Compound, System, Functional, Remark, Result
"freestanding (111)-oriented Hf0.5Zr0.5O2 thin film 5 cation layers thick, cut from the ferroelectric orthorhombic Pca2_1 phase", "4 HF adsorbed for every 45 Å² of each face, alternately stacked Hf and Zr planes, polar direction parallel to c", r2SCAN+rVV10, not checked against measurements, mean cation–O bond length for 4-coordinate O on the negatively polarized surface 2.18 Å; average Bader charge of 4-fold cation-coordinated oxygen at the negatively polarized surface -1.34 e; mean Bader charge of H2O bound to no cations (at the polarization's negative face) 0.06 e; average cation–H2O bond length for 1-fold coordinated H2O on the negative polar surface 2.14 Å; average net Bader charge of 1-fold cation-coordinated H2O at the negative polar surface 0.04 e
"freestanding (111)-oriented HfO2 thin film 4 cation layers thick, cut from the ferroelectric orthorhombic Pca2_1 phase", "polarized along c, with F⁻ adsorbates on the positive surface and fluorine substituted for oxygen on the negative, each at a coverage of 1 per 45 Å²", r2SCAN+rVV10, not checked against measurements, mean cation–O bond length for 4-coordinate O on the negatively polarized surface 2.17 Å; average Bader charge of 4-fold cation-coordinated oxygen at the negatively polarized surface -1.33 e